First-principles data

As measured, ZrO2 (fluorite, Fm-3m) has a zone-centre LO phonon of 680 cm⁻¹.
Task: estimate the r2SCAN result for ferroelectric orthorhombic ZrO2.
Answer: strongest infrared line 390 cm-1, strongest infrared line's intensity 621 km/mol, total infrared intensity 3794 km/mol and highest polar longitudinal frequency 792 cm-1

Q: What does HSE06+SOC give for orthorhombic WP2?
A: The undoped conductivity over relaxation time (c, 300 K) is 110 ×10¹⁸ per Ω m s, the undoped conductivity over relaxation time (c, 600 K) is 110 ×10¹⁸ per Ω m s and the undoped conductivity over relaxation time (c, 900 K) is 110 ×10¹⁸ per Ω m s.